First-principles data

| Formula | Case | Method | Remark | ΔEB(Ga 1s, initial state) with respect to the pristine-film Ga average [eV] | Ga 1s binding energy shift in the initial-state approximation, relative to the same atom without the defect [eV] |
|---|---|---|---|---|---|
| a-In–Ga–Zn–O with cation ratio In:Ga:Zn = 3:1:1 | Ga atom (neighbours O at 1.82, 1.88 and 1.92 Å; H at 1.62 Å; nearest metal Ga at 3.09 Å; 1.62 Å from the defect) at an O vacancy holding two H (charge +2; as one H on metal and a hydroxyl; the missing O was bonded to 2 In and 1 Ga; nearest metals Ga at 1.7 Å, In at 2.3 Å, In at 2.9 Å, In at 3.3 Å and Zn at 3.4 Å) | DFT (r2SCAN) | not checked against measurements; a learned potential made the glass; includes a lasting rearrangement of the glass; without the cell's charged background, about 0.2 eV higher per unit of positive charge; with the core hole its sign may differ | 0.86 | 0.68 |
| amorphous In-Ga-Zn oxide (In:Ga:Zn = 1:1:2) | Ga atom (bonded to 4 O; 3.48 Å from the defect) at interstitial H (charge -1; as H on metal; nearest metals Zn at 1.6 Å, Ga at 1.7 Å, Ga at 3.5 Å, In at 3.5 Å and In at 3.6 Å) | DFT (r2SCAN) | not checked against measurements; a learned potential made the glass; usually not the lowest form at this charge; without the cell's charged background, about 0.2 eV higher per unit of positive charge; with the core hole its sign may differ | -0.22 | -0.25 |
| amorphous In-Ga-Zn oxide (In:Ga:Zn = 5:1:6) | Ga atom (bonded to 4 O; 3.13 Å from the defect) at interstitial H (charge -1; as H on metal; nearest metals In at 1.9 Å, In at 2.1 Å, Zn at 2.7 Å, Zn at 2.9 Å and In at 3.1 Å) | DFT (r2SCAN) | not checked against measurements; a learned potential made the glass; usually not the lowest form at this charge; without the cell's charged background, about 0.2 eV higher per unit of positive charge; with the core hole its sign may differ | 0.24 | -0.05 |
| amorphous gallium-zinc oxide (5:1 Ga:Zn) | Ga atom (bonded to 5 O; 3.70 Å from the defect) at interstitial H (charge -1; as H on metal; nearest metals Zn at 1.7 Å, Ga at 1.7 Å, Zn at 2.5 Å, Ga at 2.9 Å and Ga at 3.1 Å) | DFT (r2SCAN) | not checked against measurements; a learned potential made the glass; usually not the lowest form at this charge; without the cell's charged background, about 0.2 eV higher per unit of positive charge; with the core hole its sign may differ | -0.32 | -0.27 |
| amorphous indium-gallium oxide (1:2 In:Ga) | Ga atom (bonded to 4 O; to 5 O without the defect; 2.40 Å from the defect) at an O vacancy (charge +2; the missing O was bonded to 2 In and 2 Ga; nearest metals Ga at 2.3 Å, In at 2.4 Å, Ga at 2.4 Å, In at 2.4 Å and Ga at 3.3 Å) | DFT (r2SCAN) | not checked against measurements; a learned potential made the glass; without the cell's charged background, about 0.2 eV higher per unit of positive charge; with the core hole its sign may differ | -0.17 | 0.05 |
| amorphous Ga2O3 | Ga atom (bonded to 5 O; 3.79 Å from the defect) at interstitial H (charge +1; as a hydroxyl; nearest metals Ga at 2.3 Å, Ga at 2.3 Å, Ga at 2.5 Å, Ga at 2.5 Å and Ga at 3.1 Å) | DFT (r2SCAN) | not checked against measurements; a learned potential made the glass; without the cell's charged background, about 0.2 eV higher per unit of positive charge; with the core hole its sign may differ | -0.50 | 0.08 |
| a-In–Ga–Zn–O with cation ratio In:Ga:Zn = 1:4:1 | Ga atom (bonded to 5 O; 2.86 Å from the defect) at an O vacancy holding two H (charge 0; as two H on metals; the missing O was bonded to 1 In, 1 Ga and 1 Zn; nearest metals Zn at 2.1 Å, Ga at 2.2 Å, In at 2.6 Å, Ga at 2.8 Å and Zn at 3.1 Å) | DFT (r2SCAN) | not checked against measurements; a learned potential made the glass; with the core hole its sign may differ | 0.13 | 0.20 |
| amorphous gallium-zinc oxide (2:1 Ga:Zn) | Ga atom (bonded to 5 O; 3.03 Å from the defect) at interstitial H (charge -1; as a hydroxyl; nearest metals Ga at 2.5 Å, Ga at 2.5 Å, Ga at 2.6 Å, Ga at 3.0 Å and Ga at 3.1 Å) | DFT (r2SCAN) | not checked against measurements; a learned potential made the glass; metals trap two of the electrons; includes a lasting rearrangement of the glass; without the cell's charged background, about 0.2 eV higher per unit of positive charge; with the core hole its sign may differ | 0.05 | -0.09 |
| amorphous In-Ga oxide (In:Ga = 1:1) | Ga atom (bonded to 4 O; 2.50 Å from the defect) at interstitial H (charge +1; as a hydroxyl; nearest metals Ga at 2.5 Å, In at 2.7 Å, In at 2.7 Å, Ga at 2.8 Å and In at 3.1 Å) | DFT (r2SCAN) | not checked against measurements; a learned potential made the glass; without the cell's charged background, about 0.2 eV higher per unit of positive charge; with the core hole its sign may differ | 0.02 | 0.10 |
| amorphous gallium-zinc oxide (1:1 Ga:Zn) | Ga atom (bonded to 5 O; 3.64 Å from the defect) at interstitial H (charge -1; as H on metal; nearest metals Zn at 1.6 Å, Zn at 1.8 Å, Ga at 2.8 Å, Zn at 2.9 Å and Zn at 2.9 Å) | DFT (r2SCAN) | not checked against measurements; a learned potential made the glass; usually not the lowest form at this charge; without the cell's charged background, about 0.2 eV higher per unit of positive charge; with the core hole its sign may differ | -0.42 | -0.15 |
| amorphous InGaZnO4 quenched at 3 K/ps | Ga atom (with a share of the trapped electrons; neighbours O at 1.89, 1.89 and 1.99 Å; nearest metal Zn at 2.50 Å; 1.43 Å from the defect) at an O vacancy with one H 2.4 Å away (charge -1; as H on metal; the missing O was bonded to 2 Ga and 1 Zn; the metals nearest to the vacant site are Zn at 1.4 Å, Ga at 1.4 Å, Ga at 2.0 Å, Zn at 3.4 Å and Zn at 3.7 Å) | DFT (r2SCAN) | not checked against measurements; a learned potential made the glass; it may ionize in a larger cell; metals trap two of the electrons, and in HSE06 such forms are almost never as stable as charge +1; without the cell's charged background, about 0.2 eV higher per unit of positive charge; with the core hole its sign may differ | -0.33 | 0.04 |
| amorphous In-Ga-Zn oxide (In:Ga:Zn = 2:3:1) | Ga atom (bonded to 4 O; 3.59 Å from the defect) at an O vacancy holding one H (charge -1; as H on metal; the missing O was bonded to 2 In and 2 Ga; nearest metals In at 1.6 Å, In at 2.1 Å, Ga at 2.2 Å, Ga at 2.3 Å and Zn at 3.4 Å) | DFT (r2SCAN) | not checked against measurements; a learned potential made the glass; metals trap two of the electrons, and in HSE06 such forms are almost never as stable as charge +1; without the cell's charged background, about 0.2 eV higher per unit of positive charge; with the core hole its sign may differ | 0.29 | -0.05 |
| a-In–Ga–Zn–O with cation ratio In:Ga:Zn = 1:2:1 | Ga atom (bonded to 5 O; 3.07 Å from the defect) at interstitial H (charge +1; as a hydroxyl; nearest metals Zn at 2.2 Å, Zn at 2.6 Å, Ga at 2.7 Å, Ga at 2.8 Å and In at 2.9 Å) | DFT (r2SCAN) | not checked against measurements; a learned potential made the glass; without the cell's charged background, about 0.2 eV higher per unit of positive charge; with the core hole its sign may differ | 0.09 | -0.01 |
| a-In–Ga–Zn–O with cation ratio In:Ga:Zn = 3:2:1 | Ga atom (bonded to 5 O; 3.94 Å from the defect) at interstitial H (charge -1; as H on metal; nearest metals In at 1.8 Å, In at 1.9 Å, In at 2.7 Å, In at 3.0 Å and Zn at 3.2 Å) | DFT (r2SCAN) | not checked against measurements; a learned potential made the glass; usually not the lowest form at this charge; without the cell's charged background, about 0.2 eV higher per unit of positive charge; with the core hole its sign may differ | -0.21 | -0.19 |
| amorphous indium-gallium oxide (1:5 In:Ga) | Ga atom (bonded to 4 O; 3.34 Å from the defect) at an O vacancy (charge +2; the missing O was bonded to 1 In and 2 Ga; nearest metals Ga at 2.2 Å, In at 2.3 Å, Ga at 2.7 Å, Ga at 2.9 Å and Ga at 3.3 Å) | DFT (r2SCAN) | not checked against measurements; a learned potential made the glass; without the cell's charged background, about 0.2 eV higher per unit of positive charge; with the core hole its sign may differ | 0.30 | 0.16 |
| amorphous In-Ga-Zn oxide (In:Ga:Zn = 1:3:2) | Ga atom (bonded to 4 O; 2.93 Å from the defect) at interstitial H (charge -1; as H on metal; nearest metals Zn at 1.8 Å, In at 2.0 Å, Zn at 2.6 Å, Ga at 2.8 Å and Ga at 2.9 Å) | DFT (r2SCAN) | not checked against measurements; a learned potential made the glass; usually not the lowest form at this charge; without the cell's charged background, about 0.2 eV higher per unit of positive charge; with the core hole its sign may differ | 0.04 | -0.07 |
| amorphous gallium-zinc oxide (1:2 Ga:Zn) | Ga atom (bonded to 4 O; 3.06 Å from the defect) at an O vacancy (charge +2; the missing O was bonded to 3 Zn; nearest metals Zn at 1.8 Å, Zn at 1.9 Å, Ga at 3.0 Å, Ga at 3.1 Å and Ga at 3.2 Å) | DFT (r2SCAN) | not checked against measurements; a learned potential made the glass; includes a lasting rearrangement of the glass; without the cell's charged background, about 0.2 eV higher per unit of positive charge; with the core hole its sign may differ | -0.21 | 0.17 |
| amorphous indium-gallium oxide (2:1 In:Ga) | Ga atom (bonded to 5 O; 2.49 Å from the defect) at interstitial H (charge +1; as a hydroxyl; nearest metals Ga at 2.5 Å, In at 2.7 Å, In at 2.8 Å, Ga at 3.1 Å and In at 3.1 Å) | DFT (r2SCAN) | not checked against measurements; a learned potential made the glass; includes a lasting rearrangement of the glass; without the cell's charged background, about 0.2 eV higher per unit of positive charge; with the core hole its sign may differ | -0.06 | -0.11 |
| amorphous In-Ga-Zn oxide (In:Ga:Zn = 1:3:6) | Ga atom (bonded to 4 O and 1 H; to 4 O without the defect; 1.74 Å from the defect) at interstitial H (charge -1; as H on metal; nearest metals Zn at 1.7 Å, Ga at 1.7 Å, Zn at 2.5 Å, Zn at 2.9 Å and Zn at 3.1 Å) | DFT (r2SCAN) | not checked against measurements; a learned potential made the glass; usually not the lowest form at this charge; without the cell's charged background, about 0.2 eV higher per unit of positive charge; with the core hole its sign may differ | -0.56 | -0.17 |